Relaxed structures from a DFT study of a Ge vacancy near the interface of SiO2 on Si0.75Ge0.25(110) strained to Si

They can include metastable forms and reference structures, such as a clean host or a free molecule. Learned potentials proposed many of the starting structures, and made any amorphous part.

A periodic cell (Ge23H6O73Si128), relaxed in HSE06:
230
Lattice="10.8886 0 0 0 11.5491 0 -0.1192 0.8476 31.2664" pbc="T T T"
Si 1.514 4.061 0.569
Si 1.506 0.289 0.668
Si 7.94 2.129 0.658
Si 2.86 6.008 0.703
Si 7.963 6.05 0.661
Si 1.467 7.871 0.676
Si 2.906 2.17 0.806
Si 2.733 9.846 0.752
Si 8.063 9.906 0.824
Si 6.622 0.189 0.854
Si 6.688 4.1 0.854
Si 6.705 8.002 0.875
Si 0.001 0.247 2.539
Si 9.497 2.148 2.483
Si 0.018 4.069 2.475
Si 9.493 5.973 2.492
Ge 0.012 7.901 2.594
Si 9.529 9.873 2.647
Si 4.029 5.999 2.74
Si 3.995 9.856 2.734
Si 5.356 0.195 2.799
Si 4.059 2.129 2.812
Ge 5.409 4.076 2.826
Ge 5.397 7.944 2.835
Si 8.161 2.124 4.484
Si 1.292 4.095 4.505
Si 8.202 5.981 4.521
Si 1.238 0.196 4.571
Si 6.786 0.22 4.64
Si 2.673 5.981 4.636
Si 1.305 7.878 4.635
Ge 8.185 9.833 4.64
Ge 2.617 2.126 4.666
Si 6.862 4.063 4.669
Si 6.821 7.876 4.719
Ge 2.653 9.835 4.675
Ge 9.479 2.08 6.487
Ge -0.021 4.071 6.502
Si 4.083 5.959 6.547
Si 9.505 6.017 6.485
Si 10.852 11.7 6.536
Ge 4.075 2.113 6.62
Si 5.468 4.057 6.551
Si -0.013 7.899 6.579
Si 5.433 7.888 6.627
Si 4.084 9.819 6.609
Si 9.513 9.796 6.622
Si 5.478 11.715 6.596
Si 6.809 3.996 8.447
Ge 8.133 5.976 8.441
Si 8.153 2.089 8.474
Si 1.323 4.014 8.49
Ge 2.708 5.947 8.521
Si 1.343 7.902 8.516
Si 2.738 9.784 8.548
Ge 1.313 11.707 8.519
Si 6.83 11.705 8.522
Si 2.681 2.117 8.554
Si 6.739 7.904 8.594
Si 8.174 9.764 8.566
Si 9.49 2.106 10.418
Si -0.001 4.007 10.426
Ge 5.452 4.015 10.375
Ge 9.534 5.977 10.435
Si 4.016 2.108 10.463
Si 4.084 5.945 10.481
Si 0.108 7.853 10.521
Si 9.5 9.709 10.533
Si 4.047 9.775 10.509
Ge 5.422 11.726 10.456
Si 10.79 11.682 10.486
Si 5.4 7.869 10.554
Si 8.128 2.143 12.335
Si 1.387 4.022 12.336
Si 2.643 2.043 12.364
Si 6.743 4.035 12.36
Ge 8.093 5.998 12.418
Si 1.313 11.675 12.362
Si 6.795 11.765 12.413
Ge 1.55 7.739 12.535
Ge 8.046 9.728 12.49
Si 2.74 9.811 12.464
Si 3.044 5.673 12.563
Si 6.52 7.803 12.636
Si 5.08 4.247 13.994
Si 4.048 2.153 14.227
Ge 9.547 2.259 14.242
Si 0.079 4.191 14.278
Si 9.539 6.067 14.312
Ge -0.006 11.78 14.348
Si 5.44 11.817 14.313
Si 0.022 7.953 14.385
Si 9.501 9.833 14.387
Si 4.021 9.934 14.442
Si 5.051 7.825 14.706
Si 6.517 4.268 15.992
Si 1.72 4.384 15.986
Si 3.127 6.4 15.991
Si 2.813 2.3 16.196
Ge 8.085 2.36 16.161
Ge 8.014 6.115 16.155
Si 8.071 9.959 16.244
Si 6.771 11.901 16.228
Si 1.36 0.444 16.305
Ge 1.392 8.076 16.352
Si 6.654 8.091 16.434
Si 2.701 10.081 16.387
Si 0.308 4.377 17.876
Si 9.713 2.499 17.995
Si 9.543 6.045 17.952
Si 4.155 2.28 18.15
Si 5.464 4.217 18.096
Si 4.095 6.115 18.122
Si 9.428 10.06 18.133
Si 10.695 8.059 18.184
Si -0.043 11.933 18.188
Si 5.479 11.879 18.195
Si 5.315 8.052 18.416
Si 3.998 10.084 18.386
H 3.228 2.292 19.319
O 8.863 2.942 19.332
O 6.546 4.195 19.34
O 8.751 5.644 19.344
O 1.016 4.437 19.382
O 3.059 6.047 19.391
O 8.573 10.185 19.543
O 6.477 11.802 19.505
O 0.816 11.72 19.582
O 3.099 10.416 19.738
Si 8.076 4.261 19.844
O 6.101 7.747 19.844
Si 1.914 5.41 20.323
Si 7.463 10.934 20.442
Si 0.273 7.985 20.472
Si 1.721 10.761 20.532
O 1.059 6.634 20.938
O 1.034 9.35 20.901
H 9.858 7.985 21.155
O 6.69 9.796 21.291
O 8.208 4.245 21.429
Si 6.123 8.286 21.357
O 8.11 11.964 21.502
O 2.528 4.573 21.553
O 1.886 11.527 21.935
O 4.643 8.345 22.021
O 6.973 7.299 22.335
O 3.046 2.159 22.524
O 4.935 4.003 22.505
Si 3.335 3.742 22.657
Si 8.681 4.662 22.897
Si 7.702 0.88 22.994
O 6.611 2.059 22.975
O 9.162 6.213 23.013
Si 2.049 1.043 23.133
O 9.905 3.753 23.397
Si 6.057 3.455 23.549
Si 8.097 7.331 23.516
O 0.687 1.763 23.627
Si 4.45 8.425 23.626
O 8.423 8.92 23.694
O 9.02 1.31 23.791
O 7.325 4.436 23.773
O 7.013 11.211 23.764
O 3.212 9.364 24
Si 10.184 2.351 24.16
O 2.918 4.116 24.189
O 4.1 6.945 24.201
O 5.825 8.987 24.286
Si 7.234 9.778 24.427
O 2.672 11.854 24.44
H 0.396 9.282 24.906
O 0.805 10.146 24.888
O 5.3 3.3 24.98
Si 2.403 10.352 24.993
O 7.831 6.894 25.071
Si 3.857 3.838 25.491
Si 3.586 6.739 25.726
O 10.117 2.608 25.764
O 1.982 6.977 25.843
O 7.61 10.015 25.977
O 10.282 7.18 26.163
O 3.984 5.264 26.251
Si 8.8 6.512 26.312
O 9.044 4.918 26.355
H 6.613 0.751 26.549
O 3.212 2.733 26.464
O 2.919 10.104 26.517
O 4.337 7.868 26.588
Si 0.808 7.066 26.946
Si 9.467 3.481 26.958
Si 6.776 10.93 27.034
Si 4.079 9.292 27.308
O 5.352 10.246 27.258
O 8.156 2.818 27.651
O 8.121 7.064 27.665
O 1.399 1.332 27.826
Si 2.667 2.322 27.918
O 0.895 5.815 27.936
O 1.032 8.352 27.882
O 10.502 3.63 28.194
O 7.521 10.923 28.465
O 9.903 12.049 28.608
O 2.2 3.668 28.691
O 9.717 9.453 28.738
O 3.791 1.543 28.786
Si 0.817 4.49 28.829
O 3.856 8.876 28.863
Si 7.488 3.365 29.023
O 7.418 4.961 28.959
Si 7.427 6.558 29.024
Si 0.579 12.139 28.998
O 5.965 2.865 29.125
O 5.912 7.127 29.111
Si 0.391 9.204 29.076
Si 8.964 10.832 29.128
O 1.15 10.632 29.157
Si 4.813 2.077 29.918
Si 4.756 7.973 29.871
O 8.337 2.911 30.338
O 8.31 6.989 30.325
O 0.707 1.327 30.434
O 0.578 4.842 30.388
O 0.516 8.514 30.528
O 3.77 6.966 30.673
O 8.864 10.887 30.733
O 5.51 0.905 30.787
O 3.977 3.026 30.923
O 5.505 8.967 30.9
H 3.567 10.717 30.888
H 5.594 4.991 31.005

A periodic cell (Ge23H6O73Si128, charge -1, net moment 1 μB), relaxed in HSE06:
230
Lattice="10.8886 0 0 0 11.5491 0 -0.1192 0.8476 31.2664" pbc="T T T"
Si 1.484 4.098 0.576
Si 1.474 0.331 0.683
Si 7.901 2.168 0.685
Si 2.83 6.045 0.728
Si 7.927 6.093 0.667
Si 1.438 7.91 0.681
Si 2.876 2.21 0.819
Si 2.699 9.888 0.772
Si 8.025 9.952 0.828
Si 6.575 0.23 0.861
Si 6.653 4.143 0.88
Si 6.668 8.045 0.879
Si 9.453 2.2 2.511
Si 10.867 4.12 2.482
Si 9.451 6.021 2.502
Si 10.848 0.3 2.55
Ge 10.86 7.951 2.595
Si 9.487 9.926 2.654
Si 5.318 0.245 2.813
Si 4.025 2.183 2.827
Si 3.99 6.048 2.768
Ge 5.359 7.995 2.841
Si 3.953 9.907 2.757
Ge 5.378 4.129 2.862
Si 8.12 2.186 4.519
Si 1.246 4.154 4.519
Si 8.163 6.036 4.54
Si 1.192 0.261 4.588
Si 1.256 7.934 4.646
Si 6.745 0.28 4.657
Ge 2.575 2.19 4.68
Si 6.818 4.123 4.72
Si 2.63 6.039 4.664
Si 6.78 7.933 4.728
Ge 2.603 9.894 4.694
Ge 8.145 9.892 4.651
Ge 9.426 2.155 6.533
Ge 10.835 4.136 6.53
Si 9.46 6.074 6.507
Si 5.418 0.238 6.603
Si 10.808 0.226 6.56
Ge 4.028 2.188 6.64
Si 5.423 4.131 6.614
Si 4.028 6.027 6.589
Si 5.387 7.952 6.633
Si 10.828 7.963 6.592
Si 4.036 9.883 6.624
Si 9.472 9.867 6.633
Ge 1.281 0.239 8.539
Si 6.758 0.238 8.531
Si 8.08 2.171 8.521
Si 1.291 4.087 8.524
Si 6.728 4.084 8.55
Ge 8.086 6.039 8.464
Si 1.294 7.969 8.526
Si 2.65 2.193 8.586
Ge 2.68 6.027 8.591
Si 6.7 7.974 8.592
Si 2.693 9.85 8.564
Si 8.105 9.862 8.556
Ge 9.497 6.036 10.448
Si 3.982 2.177 10.507
Si 9.426 2.179 10.458
Ge 5.366 4.117 10.516
Si 10.839 4.061 10.45
Si -0.007 7.981 10.49
Si 4.01 9.822 10.521
Si 9.446 9.835 10.495
Ge 5.373 11.784 10.486
Si 10.773 11.783 10.511
Si 3.995 6.056 10.607
Si 5.379 7.931 10.553
Si 2.651 2.168 12.429
Si 8.059 2.206 12.389
Si 1.322 4.109 12.356
Ge 8.077 6.031 12.435
Si 1.333 7.934 12.435
Si 1.345 11.767 12.372
Si 6.759 11.806 12.439
Si 6.667 4.114 12.514
Si 2.684 9.847 12.461
Ge 8.059 9.805 12.472
Si 6.58 7.889 12.583
Ge 2.758 6.001 12.703
Ge 9.548 2.203 14.246
Si 4.063 2.115 14.323
Si 0.038 4.141 14.302
Si 9.536 6.042 14.313
Si -0.019 7.953 14.348
Ge 0.022 11.757 14.347
Si 5.408 11.757 14.343
Si 4.031 9.84 14.422
Si 9.491 9.841 14.398
Si 5.3 4.098 14.466
Si 5.194 7.795 14.595
Si 3.753 5.813 15.237
Si 1.73 4.341 15.944
Si 2.78 2.228 16.249
Si 6.825 4.032 16.226
Ge 8.079 6.054 16.192
Ge 8.247 2.14 16.251
Ge 1.342 7.996 16.33
Si 8.091 9.892 16.268
Si 6.766 11.804 16.257
Si 1.375 11.886 16.324
Si 6.696 8.022 16.411
Si 2.72 9.953 16.383
Si 4.205 5.965 17.769
Si 0.337 4.31 17.856
Si 9.587 5.991 17.988
Si 9.806 2.397 18.053
Si 4.168 2.222 18.174
Si 5.584 4.103 18.176
Si 10.706 8.03 18.19
Si 9.441 10.02 18.158
Si 5.461 11.801 18.209
Si 0.012 11.855 18.234
Si 5.305 7.936 18.348
Si 4.011 9.975 18.38
O 3.019 5.826 18.931
O 8.866 2.858 19.328
H 3.272 2.239 19.369
O 1 4.332 19.394
O 8.752 5.56 19.352
O 6.539 4.111 19.531
O 6.451 11.74 19.533
O 8.571 10.136 19.56
O 0.894 11.632 19.612
O 6.047 7.646 19.816
O 3.143 10.282 19.772
Si 8.112 4.175 19.885
Si 2.052 5.33 20.117
Si 0.407 7.909 20.437
Si 7.452 10.872 20.446
Si 1.782 10.679 20.566
O 1.348 6.624 20.782
O 1.057 9.298 20.984
H 10.033 7.747 21.18
Si 6.121 8.202 21.318
O 6.692 9.712 21.28
O 2.755 4.557 21.356
O 8.342 4.146 21.465
O 8.109 11.898 21.511
O 4.653 8.277 22.011
O 1.936 11.471 21.967
O 6.992 7.235 22.308
O 3.057 2.157 22.464
O 5.028 3.949 22.479
Si 3.42 3.732 22.555
Si 8.749 4.611 22.928
Si 7.74 0.828 23.003
O 6.641 1.996 23.025
O 9.191 6.173 23.032
Si 2.101 1.035 23.123
O 9.984 3.736 23.465
Si 8.101 7.278 23.501
Si 6.107 3.411 23.562
Si 4.472 8.396 23.61
O 0.734 1.719 23.664
O 8.447 8.864 23.681
O 9.076 1.272 23.769
O 7.386 4.372 23.791
O 7.065 11.159 23.787
O 3.27 9.386 23.977
O 2.964 4.128 24.08
Si 10.226 2.312 24.19
O 4.078 6.937 24.198
H 0.462 9.736 24.156
O 5.854 8.934 24.276
Si 7.265 9.716 24.43
O 2.746 11.86 24.429
O 5.306 3.297 24.975
O 0.878 10.018 24.971
Si 2.461 10.357 24.981
O 7.798 6.854 25.056
Si 3.843 3.839 25.426
Si 3.546 6.732 25.714
O 10.102 2.562 25.796
O 1.947 6.97 25.825
O 7.629 9.949 25.985
O 3.943 5.25 26.215
O 10.235 7.171 26.16
Si 8.766 6.493 26.308
O 3.161 2.744 26.393
O 9.018 4.898 26.356
O 2.95 10.134 26.513
H 6.6 12.238 26.48
O 4.296 7.851 26.591
Si 0.769 7.104 26.919
Si 9.455 3.47 26.972
Si 6.787 10.889 27.015
Si 4.073 9.279 27.311
O 5.379 10.185 27.273
O 8.147 2.82 27.684
O 8.077 7.06 27.653
O 1.387 1.366 27.819
Si 2.652 2.364 27.874
O 0.857 5.866 27.936
O 1.008 8.391 27.854
O 10.498 3.652 28.196
O 7.524 10.957 28.446
O 2.197 3.721 28.633
O 9.898 12.082 28.616
O 3.788 1.601 28.743
Si 0.81 4.532 28.812
O 9.706 9.486 28.752
O 3.824 8.878 28.865
Si 7.477 3.385 29.049
O 7.413 4.98 28.979
Si 7.399 6.577 29.03
Si 0.577 12.173 28.998
O 5.949 2.905 29.145
O 5.879 7.135 29.121
Si 0.386 9.236 29.062
O 1.146 10.664 29.144
Si 8.956 10.867 29.134
Si 4.778 2.119 29.911
Si 4.729 7.99 29.883
O 8.276 7.029 30.327
O 0.706 1.362 30.431
O 8.318 2.939 30.37
O 0.583 4.867 30.377
O 0.521 8.544 30.513
O 3.747 6.996 30.7
O 8.828 10.932 30.735
O 5.464 0.947 30.789
O 3.922 3.059 30.907
O 5.482 9.002 30.888
H 3.533 10.762 30.906
H 5.549 5.022 31.039

A periodic cell (Ge23H6O73Si128, charge -2), relaxed in HSE06:
230
Lattice="10.8886 0 0 0 11.5491 0 -0.1192 0.8476 31.2664" pbc="T T T"
Si 1.482 4.096 0.577
Si 1.472 0.329 0.684
Si 7.9 2.167 0.688
Si 2.829 6.043 0.723
Si 7.927 6.091 0.667
Si 1.435 7.907 0.682
Si 2.875 2.207 0.821
Si 2.697 9.886 0.774
Si 8.026 9.95 0.828
Si 6.576 0.228 0.866
Si 6.651 4.142 0.883
Si 6.668 8.043 0.879
Si 9.451 2.2 2.512
Si 10.866 4.119 2.482
Si 9.448 6.02 2.504
Si 10.847 0.299 2.551
Ge 10.859 7.95 2.597
Si 9.485 9.925 2.654
Si 5.316 0.244 2.815
Si 4.022 2.182 2.83
Si 3.987 6.047 2.763
Ge 5.358 7.994 2.842
Si 3.951 9.905 2.759
Ge 5.375 4.128 2.865
Si 8.118 2.186 4.522
Si 1.242 4.154 4.521
Si 8.161 6.036 4.543
Si 1.189 0.261 4.591
Si 1.253 7.933 4.649
Si 6.741 0.281 4.66
Ge 2.573 2.19 4.685
Si 6.815 4.123 4.724
Si 2.628 6.038 4.659
Si 6.777 7.933 4.732
Ge 2.601 9.893 4.697
Ge 8.143 9.893 4.652
Ge 9.421 2.156 6.539
Ge 10.831 4.137 6.534
Si 9.455 6.075 6.512
Si 5.414 0.239 6.607
Si 10.806 0.227 6.565
Ge 4.023 2.189 6.648
Si 5.42 4.133 6.62
Si 4.023 6.028 6.584
Si 5.385 7.952 6.638
Si 10.825 7.964 6.596
Si 4.032 9.882 6.63
Si 9.467 9.869 6.636
Ge 1.276 0.239 8.548
Si 6.751 0.24 8.536
Si 8.074 2.173 8.526
Si 1.285 4.091 8.528
Ge 8.084 6.041 8.474
Si 1.287 7.971 8.533
Si 2.644 2.196 8.594
Si 6.721 4.087 8.56
Ge 2.677 6.029 8.584
Si 6.695 7.975 8.6
Si 2.69 9.849 8.572
Si 8.099 9.865 8.558
Si 3.98 2.182 10.515
Si 9.421 2.182 10.463
Ge 5.361 4.126 10.529
Si 10.834 4.063 10.457
Ge 9.492 6.041 10.461
Si -0.011 7.988 10.501
Si 4.007 9.823 10.53
Si 9.435 9.834 10.5
Ge 5.367 11.787 10.492
Si 10.766 11.782 10.522
Si 3.978 6.06 10.602
Si 5.371 7.927 10.561
Si 2.65 2.172 12.439
Si 8.056 2.214 12.395
Si 1.331 4.122 12.352
Si 1.346 11.768 12.38
Si 6.761 11.805 12.439
Si 6.66 4.117 12.534
Ge 8.078 6.032 12.457
Si 1.316 7.935 12.452
Si 2.68 9.842 12.47
Ge 8.048 9.801 12.48
Si 6.56 7.878 12.603
Ge 2.765 6.017 12.703
Ge 9.56 2.214 14.245
Si 4.078 2.119 14.326
Si 0.052 4.157 14.302
Si 9.565 6.073 14.319
Si 5.406 11.755 14.339
Si 0.026 7.979 14.415
Si 9.497 9.826 14.391
Si 4.016 9.851 14.445
Ge 0.014 11.757 14.351
Si 5.274 4.132 14.48
Si 5.158 7.793 14.621
Si 3.703 5.826 15.34
Si 1.767 4.317 15.943
Ge 8.252 2.147 16.249
Si 2.782 2.204 16.247
Si 6.827 4.037 16.222
Ge 8.092 6.057 16.189
Ge 1.542 7.777 16.312
Si 8.101 9.896 16.265
Si 6.774 11.805 16.252
Si 1.384 11.873 16.321
Si 6.705 8.024 16.405
Si 2.656 9.913 16.379
Si 0.356 4.32 17.84
Si 4.213 5.954 17.806
Si 9.832 2.397 18.035
Si 9.616 6.017 17.978
Si 10.786 8.037 18.119
Si 9.472 9.995 18.144
Si 4.182 2.217 18.169
Si 5.599 4.102 18.182
Si 5.46 11.79 18.199
Si 0.015 11.85 18.221
Si 5.307 7.94 18.334
Si 3.993 9.973 18.35
O 3.055 5.833 18.997
O 8.905 2.865 19.323
O 8.777 5.57 19.343
H 3.291 2.242 19.37
O 1.011 4.333 19.386
O 6.568 4.098 19.533
O 6.456 11.716 19.526
O 8.591 10.12 19.55
O 0.894 11.634 19.61
O 6.056 7.652 19.809
O 3.147 10.278 19.767
Si 8.144 4.18 19.866
Si 2.039 5.335 20.133
Si 0.397 7.912 20.386
Si 7.47 10.857 20.426
Si 1.78 10.668 20.549
O 1.313 6.619 20.793
O 1.051 9.291 20.976
H 10.01 7.77 21.116
Si 6.134 8.202 21.307
O 6.718 9.706 21.288
O 2.715 4.556 21.391
O 8.371 4.148 21.452
O 8.117 11.891 21.498
O 4.667 8.276 22.009
O 1.935 11.458 21.962
O 6.995 7.23 22.309
O 3.056 2.148 22.477
O 5.014 3.949 22.479
Si 3.406 3.727 22.562
Si 8.759 4.612 22.915
Si 7.737 0.825 22.982
O 6.636 1.992 23.007
O 9.201 6.172 23.036
Si 2.094 1.021 23.113
Si 6.107 3.409 23.545
O 9.989 3.74 23.475
Si 8.107 7.277 23.494
Si 4.484 8.391 23.603
O 0.727 1.707 23.661
O 8.453 8.862 23.683
O 9.065 1.278 23.762
O 7.388 4.369 23.771
O 7.066 11.161 23.78
O 3.28 9.377 23.977
O 2.964 4.118 24.095
H 0.471 9.711 24.142
Si 10.222 2.308 24.184
O 4.089 6.932 24.198
O 5.859 8.931 24.281
Si 7.269 9.718 24.419
O 2.733 11.849 24.428
O 5.318 3.294 24.97
O 0.881 9.986 24.962
Si 2.46 10.343 24.973
O 7.803 6.851 25.052
Si 3.857 3.831 25.427
Si 3.556 6.725 25.711
O 10.099 2.551 25.794
O 1.956 6.959 25.828
O 7.635 9.955 25.976
O 3.957 5.244 26.217
O 10.24 7.16 26.159
Si 8.768 6.487 26.302
O 3.183 2.736 26.402
O 9.017 4.891 26.356
O 2.949 10.125 26.508
H 6.597 12.24 26.476
O 4.301 7.844 26.593
Si 0.774 7.096 26.917
Si 9.454 3.462 26.968
Si 6.788 10.89 27.005
Si 4.076 9.275 27.304
O 5.381 10.184 27.262
O 8.081 7.054 27.65
O 8.147 2.815 27.685
O 1.39 1.361 27.815
Si 2.658 2.356 27.875
O 0.861 5.858 27.935
O 1.008 8.382 27.853
O 10.5 3.645 28.191
O 7.526 10.957 28.436
O 2.199 3.713 28.632
O 9.901 12.078 28.612
O 9.706 9.484 28.746
O 3.787 1.591 28.751
Si 0.811 4.524 28.811
O 3.829 8.881 28.86
Si 7.475 3.382 29.048
O 7.408 4.977 28.973
Si 7.399 6.573 29.027
Si 0.579 12.169 28.995
O 5.947 2.9 29.141
O 5.88 7.135 29.116
Si 0.385 9.231 29.059
O 1.147 10.659 29.136
Si 8.955 10.865 29.129
Si 4.779 2.115 29.916
Si 4.73 7.99 29.879
O 8.275 7.023 30.324
O 0.709 1.357 30.427
O 8.315 2.938 30.369
O 0.582 4.859 30.374
O 0.519 8.543 30.51
O 3.744 6.995 30.69
O 8.823 10.93 30.729
O 5.468 0.943 30.79
O 3.923 3.056 30.908
O 5.484 9 30.885
H 3.527 10.76 30.904
H 5.551 5.021 31.037

A periodic cell (Ge23H6O73Si128, charge -3, net moment 1 μB), relaxed in HSE06:
230
Lattice="10.8886 0 0 0 11.5491 0 -0.1192 0.8476 31.2664" pbc="T T T"
Si 1.49 4.088 0.573
Si 1.481 0.312 0.68
Si 7.917 2.158 0.684
Si 2.849 6.029 0.709
Si 7.947 6.07 0.663
Si 1.449 7.889 0.686
Si 2.882 2.197 0.816
Si 2.713 9.87 0.766
Si 8.043 9.929 0.838
Si 6.604 0.214 0.883
Si 6.662 4.128 0.884
Si 6.686 8.023 0.883
Si 10.866 0.29 2.547
Si 9.473 2.192 2.499
Si -0.002 4.11 2.478
Si 9.47 6.011 2.494
Ge -0.008 7.939 2.598
Si 3.996 6.037 2.75
Si 3.968 9.893 2.749
Si 9.51 9.912 2.651
Si 5.324 0.239 2.812
Si 4.022 2.173 2.827
Ge 5.374 7.978 2.841
Ge 5.382 4.118 2.862
Si 8.136 2.185 4.506
Si 1.258 4.155 4.514
Si 8.179 6.03 4.529
Si 1.206 0.249 4.588
Si 6.762 0.279 4.646
Si 1.274 7.921 4.645
Ge 8.155 9.886 4.641
Ge 2.584 2.186 4.689
Si 6.832 4.121 4.716
Si 2.654 6.03 4.657
Si 6.794 7.923 4.734
Ge 2.623 9.883 4.691
Ge 9.448 2.165 6.518
Ge 10.86 4.145 6.533
Si 9.466 6.077 6.503
Si 5.441 0.241 6.593
Si 10.809 0.215 6.555
Ge 4.07 2.205 6.629
Si 5.447 4.159 6.616
Si 3.996 6.019 6.615
Si 5.394 7.917 6.637
Si 10.843 7.962 6.587
Si 9.467 9.848 6.632
Si 4.076 9.87 6.613
Si 6.801 0.24 8.51
Ge 1.366 0.261 8.48
Si 8.086 2.205 8.495
Si 1.404 4.195 8.467
Ge 8.057 6.035 8.451
Si 1.381 7.903 8.464
Si 2.716 9.833 8.538
Si 8.061 9.807 8.542
Si 2.69 2.243 8.567
Si 6.681 4.088 8.605
Si 6.589 7.915 8.678
Ge 2.916 6.054 8.803
Si 9.519 2.212 10.377
Si 4.1 2.266 10.441
Si 0.044 4.107 10.381
Ge 9.556 6.063 10.382
Si 0.052 8.013 10.406
Si 9.521 9.876 10.398
Ge 5.375 11.792 10.429
Si 10.842 11.816 10.421
Ge 5.161 4.443 10.482
Si 4.076 9.781 10.475
Si 5.101 7.664 10.614
Si 3.058 6.205 11.928
Si 1.527 4.293 12.221
Si 2.704 2.243 12.32
Si 8.139 2.218 12.28
Si 6.745 4.084 12.29
Si 1.441 7.945 12.326
Ge 8.144 9.869 12.348
Si 1.374 11.847 12.317
Ge 8.114 6.043 12.351
Si 6.691 7.974 12.366
Si 2.706 9.922 12.377
Si 6.803 11.84 12.354
Ge 4.088 6.093 14.15
Si 4.087 2.2 14.232
Ge 9.601 2.269 14.162
Si 5.45 4.107 14.244
Si 0.125 4.213 14.158
Si 9.575 6.076 14.234
Si 0.04 7.973 14.25
Si 9.53 9.85 14.304
Si 4.065 9.929 14.334
Ge 0.036 11.792 14.295
Si 5.44 11.844 14.271
Si 5.451 8.03 14.364
Si 1.5 4.124 16.073
Ge 8.118 6.072 16.133
Si 2.813 2.185 16.191
Ge 8.254 2.229 16.183
Si 6.773 4.112 16.174
Si 2.788 6.047 16.157
Si 8.122 9.916 16.198
Si 6.807 11.846 16.187
Ge 1.35 7.976 16.28
Si 6.724 8.037 16.349
Si 2.745 9.936 16.322
Si 1.392 11.862 16.276
Si 0.228 4.211 17.984
Si 9.551 5.949 17.991
Si 4.164 2.197 18.13
Si 9.704 2.347 18.101
Si 5.5 4.121 18.139
Si 4.078 5.989 18.11
Si 9.446 9.994 18.107
Si 5.494 11.805 18.142
Si 10.696 7.99 18.166
Si 0.005 11.835 18.192
Si 5.315 7.955 18.313
Si 4.025 9.991 18.325
H 3.271 2.195 19.329
O 8.67 5.511 19.332
O 8.702 2.764 19.357
O 1.067 4.348 19.428
O 6.439 4.115 19.515
O 3.173 5.941 19.499
O 8.575 10.135 19.522
O 6.448 11.729 19.501
O 0.87 11.615 19.592
O 3.151 10.302 19.725
O 6.101 7.673 19.774
Si 8.011 4.135 19.866
Si 1.952 5.342 20.344
Si 0.317 7.93 20.433
Si 7.453 10.865 20.405
Si 1.784 10.664 20.52
O 1.085 6.575 20.927
O 1.087 9.27 20.953
H 9.905 7.934 21.135
Si 6.141 8.198 21.284
O 6.7 9.713 21.267
O 8.26 4.134 21.45
O 8.09 11.892 21.491
O 2.504 4.525 21.627
O 1.931 11.449 21.935
O 4.674 8.238 21.991
O 7.011 7.228 22.279
O 4.941 3.95 22.541
O 3.054 2.107 22.552
Si 3.34 3.691 22.689
Si 8.709 4.589 22.901
Si 7.696 0.813 22.977
O 6.601 1.99 23.001
O 9.186 6.141 23.007
Si 2.06 0.976 23.124
O 9.936 3.693 23.427
Si 8.115 7.266 23.475
O 0.681 1.666 23.635
Si 6.072 3.398 23.568
Si 4.488 8.345 23.59
O 8.455 8.857 23.655
O 9.019 1.247 23.774
O 7.35 4.366 23.78
O 7.02 11.138 23.754
O 3.283 9.333 23.956
H 0.461 9.593 24.113
Si 10.184 2.28 24.171
O 2.931 4.054 24.226
O 4.101 6.887 24.196
O 5.866 8.889 24.256
Si 7.261 9.7 24.399
O 2.668 11.783 24.436
O 0.862 9.876 24.934
O 5.326 3.262 25.01
O 7.828 6.846 25.035
Si 2.433 10.266 24.964
Si 3.881 3.796 25.521
Si 3.587 6.7 25.726
O 10.089 2.539 25.775
O 1.988 6.936 25.838
O 7.636 9.941 25.949
O 10.266 7.122 26.143
O 9.019 4.868 26.332
O 4.002 5.232 26.263
Si 8.785 6.467 26.293
O 3.239 2.692 26.49
O 2.917 10.063 26.495
H 6.665 12.245 26.47
O 4.342 7.839 26.57
Si 0.793 7.059 26.92
Si 9.448 3.443 26.962
Si 6.8 10.883 26.985
O 5.358 10.226 27.177
Si 4.09 9.267 27.285
O 8.098 7.033 27.636
O 8.139 2.793 27.666
O 1.381 1.327 27.818
Si 2.656 2.304 27.939
O 0.884 5.805 27.911
O 1.009 8.338 27.864
O 10.495 3.621 28.179
O 7.517 10.895 28.423
O 9.888 12.037 28.592
O 2.187 3.667 28.673
O 9.703 9.444 28.736
O 3.765 1.523 28.817
Si 0.804 4.492 28.823
O 3.869 8.887 28.839
O 7.382 4.953 28.921
Si 7.456 3.359 29.032
Si 7.404 6.549 29.014
Si 0.563 12.132 28.998
O 5.93 2.859 29.104
O 5.893 7.131 29.085
Si 0.381 9.194 29.067
O 1.138 10.624 29.12
Si 8.948 10.822 29.125
Si 4.792 2.083 29.939
Si 4.751 7.982 29.871
O 8.302 2.928 30.346
O 8.284 6.981 30.306
O 0.691 1.323 30.423
O 0.565 4.854 30.371
O 0.517 8.518 30.515
O 3.746 6.989 30.652
O 8.82 10.902 30.717
O 5.505 0.921 30.795
O 3.952 3.048 30.916
O 5.509 8.983 30.874
H 3.529 10.745 30.883
H 5.584 5.011 31.016
